{"compound": "wurtzite AlN", "space_group": "P63mc", "system": "Mg on Al's site next to Ti on Al's site, charge +1, spin 1/2, about Cs symmetry, nucleus: Ti with 4 N at 1.88 to 1.93 Å, part of the defect, 4.99 Å from the atom with the most spin", "method": "r²SCAN on HSE06 geometries", "remark": "not checked against measurements", "e²qQ/h of ⁴⁷Ti [MHz]": 11.8}